Computed values

With r2SCAN+rVV10, we obtain for hexagonal Y3Sc3RhPbSi (P-6) (remark: doubtful: the average over energy may be far from the value at the Fermi level itself, and can even change the other way) a density of states N(E) averaged over approximately E_F ± 0.4 eV of 1.002 states/eV per atom.

Calculations on a 2D sheet of trigonal ZrSn2Se6 (P-31m) (number of layers: 1) with SOGGA (remark: doubtful: it includes the strain energy of another functional's geometry) yield a formation energy per atom of -0.58 eV atom⁻¹.

With DFT-HSE06, we obtain for hexagonal Nb4B2SnS (P-6m2) (remark: doubtful: the average over energy may be far from the value at the Fermi level itself, and can even change the other way) a density of states N(E) averaged over approximately E_F ± 0.4 eV of 0.313 states/eV per atom.

Calculations on Sb substituting for Te (site 2 of 2) in KZrTe2 (R3m) (1 in 14) with HSEsol yield a density of states N(E) averaged over approximately E_F ± 0.4 eV of 0.390 states/eV per atom.

With r2SCAN+D3(BJ), we obtain for vanadium incorporated on the Nb sublattice in trigonal NbS (niobium monosulfide) (P3m1) (1/18 substitution) a density of states N(E) averaged over approximately E_F ± 0.4 eV of 0.575 states/eV per atom.

Calculations on a neutral In interstitial in In3Ga3AsSb5 (Cm) (36-atom cell) with DFT-r2SCAN yield a density of states N(E) averaged over approximately E_F ± 0.4 eV of 0.123 states/eV per atom.

With DFT-r2SCAN, we obtain for CsK2Cr3Te6 (C2/m) a longitudinal sound speed in the polycrystalline material of 3.540 km s⁻¹, a speed of sound (shear waves, polycrystal) of 2.056 km s⁻¹ and a Debye temperature (elastic) of 216.3 K.

Calculations on MgRuNiGa (F-43m) with MACE-MPA-0 (machine-learned potential) yield a Hill shear modulus of 59.74 GPa, a Hill Young's modulus E_H of 156.2 GPa, an elastic stiffness coefficient c11 of 189.6 GPa, an elastic stiffness coefficient c12 of 107.8 GPa, an elastic stiffness coefficient c44 of 77.01 GPa and a Hill-averaged Poisson ratio of 0.307.

With DFT (LDA), we obtain for Mo incorporated on the Sn sublattice (MoSn) in chalcopyrite zinc tin arsenide (I-42d) (1/8 substitution) (remark: doubtful: it includes the strain energy of another functional's geometry) a substitution energy of 2.24 eV.

Calculations on a neutral Hf vacancy in HfZrZn2 (P4/mmm) (32-atom cell) with r2SCAN+SOC yield a theoretical occupied-unoccupied gap of 0.000 eV.

With LAK, we obtain for Sn incorporated on the Te sublattice (SnTe) in cubic HgTe (mercury telluride) (F-43m) (1/16 substitution) a theoretical occupied-unoccupied gap of 0.000 eV.

Calculations on a (110) surface slab of CaYIr (thickness of about 7 Å, with substitution of the outermost Ca by La) with SCAN+rVV10 yield a work function of 3.24 eV.

With DFT-HSE06, we obtain for W incorporated on the Sc sublattice (WSc) (next to 9 Ag and 1 Au) in tetragonal Sc2AuAg3 (P4mm) (1/8 substitution) a density of states N(E) averaged over approximately E_F ± 0.4 eV of 0.278 states/eV per atom.

Calculations on the (100) facet of tetragonal W2CoPt (I4/mmm) (9.4 Å slab) with BLYP yield a density of states N(E) averaged over approximately E_F ± 0.2 eV of 0.980 states/eV per atom.

With MVS, we obtain for a 2D sheet of monoclinic ordered WSe0.5Te1.5 (Cm) (thickness of 2 layers) (remark: doubtful) an EA of 3.60 eV.

With DFT-HSE06, we obtain for the (010) surface of SrPt2InSb (P21/m) (4.5 Å film) a density of states N(E) averaged over approximately E_F ± 0.2 eV of 0.345 states/eV per atom.